DFT results

rev-vdW-DF2 predicts that Sn2S3O12 (R-3) (-3% biaxial strain in the (0001) plane) has a unit cell dimension a of 8.258 Å, a c of 25.03 Å, a density ρ of 3.542 g/cm³, an average distance from each atom to its closest neighbor of 1.572 Å, a minimum distance from S to its nearest neighbors of 1.456 Å and a largest S–ligand distance in the first coordination shell of 1.528 Å. DFT (PBE) gives beta-Sn (I4_1/amd, no. 141) (-1.6% uniaxial deformation along [110]) a unit cell dimension a of 5.904 Å, a c of 3.238 Å, a density ρ of 6.987 g/cm³, an average distance from each atom to its closest neighbor of 3.061 Å, a minimum distance from Sn to its nearest neighbors of 3.061 Å and a largest Sn–ligand distance in the first coordination shell of 3.238 Å. As measured, unstrained Sn (white tin, tetragonal, I41/amd) has a = 5.832, c = 3.181 Å. As measured, unstrained Sn (β (white), I41/amd) has a density of 7.31 g/cm³ (293 K). DFT (PBEsol) predicts that fluorite-type H2Lu has a unit cell dimension a of 4.963 Å, a density ρ of 9.616 g/cm³ and an average distance from each atom to its closest neighbor of 2.149 Å. Measurements on H2Lu (Fm-3m) find a = 5.034 Å (fluorite, 298 K) and a density of 9.22 g/cm³ (fluorite). PBE+D3(BJ) gives NbPtTe4 (P2/m, no. 10) a unit cell dimension a of 5.761 Å, a cell parameter along the b axis of 3.819 Å, a c of 7.009 Å, a density ρ of 8.600 g/cm³, an average distance from each atom to its closest neighbor of 2.733 Å and an angle β between the conventional lattice vectors a and c of 91.39 deg. DFT (PBE) predicts that Pb3STe2 (P-3m1, no. 164) has a unit cell dimension a of 4.509 Å, a c of 11.05 Å, a density ρ of 7.756 g/cm³ and an average distance from each atom to its closest neighbor of 3.156 Å. DFT (PBE) gives a free-standing 2D crystal of Mo3SSe5 a unit cell dimension a of 3.297 Å, a cell parameter along the b axis of 17.12 Å, an average distance from each atom to its closest neighbor of 2.496 Å and a thickness excluding van der Waals radii of 3.404 Å. r2SCAN meta-GGA predicts that Ge7Si5 (R3) has a unit cell dimension a of 6.790 Å, a c of 19.43 Å, a density ρ of 4.166 g/cm³ and an average distance from each atom to its closest neighbor of 2.388 Å. PBE+U gives C2ErGd2Rh13 (P6/mmm, no. 191) a unit cell dimension a of 5.315 Å and a c of 11.64 Å.